DFT results

We ran PET-OMAD, anharmonic (SCPH), static frequency at 300 K (on a structure that the potential relaxed and DFT didn't) on Na₂AuBi in #63 (temperature: 300) and found that its static-limit frequency of the softest q = 0 optical phonon at 300 K from SCPH with a machine-learned force field is 40 1/cm.
When La₂O₂Se in #164 (temperature: 300) is calculated with PET-OMat, anharmonic (SCPH), static frequency at 300 K, on a structure that the potential relaxed and DFT didn't, the static-limit frequency of the softest q = 0 optical phonon at 300 K from SCPH with a machine-learned force field is 94 1/cm.
When BaAuSnBi in Cmcm (temperature: 300) is calculated with PET-OMAD, anharmonic (SCPH), static frequency at 300 K, on a structure that the potential relaxed and DFT didn't, the static-limit frequency of the softest q = 0 optical phonon at 300 K from SCPH with a machine-learned force field is 26 1/cm.
We ran PET-MAD, anharmonic (SCPH), static frequency at 300 K, on a structure that the potential relaxed and DFT didn't on GaAl₃O₆ in #146 (temperature: 300) and found that its static-limit frequency of the softest q = 0 optical phonon at 300 K from SCPH with a machine-learned force field is 220 1/cm.
We ran PET-MAD, anharmonic (SCPH), static frequency at 300 K, on a structure that the potential relaxed and DFT didn't on HfZrF₈ in #111 (temperature: 300) and found that its static-limit frequency of the softest q = 0 optical phonon at 300 K from SCPH with a machine-learned force field is -18 1/cm.
We ran PET-MAD, anharmonic (SCPH), static frequency at 300 K, on a structure that the potential relaxed and DFT didn't on calcite-type GaBO₃ (temperature: 300) and found that its static-limit frequency of the softest q = 0 optical phonon at 300 K from SCPH with a machine-learned force field is 213 1/cm.
We ran PET-MAD, anharmonic (SCPH), static frequency at 300 K, on a structure that the potential relaxed and DFT didn't on RbMgSb in #194 (temperature: 300) and found that its static-limit frequency of the softest q = 0 optical phonon at 300 K from SCPH with a machine-learned force field is 43 1/cm.
We ran PET-MAD, anharmonic (SCPH), static frequency at 300 K, on a structure that the potential relaxed and DFT didn't on Cs₂GeF₆ in #225 (temperature: 300) and found that its static-limit frequency of the softest q = 0 optical phonon at 300 K from SCPH with a machine-learned force field is 67 1/cm.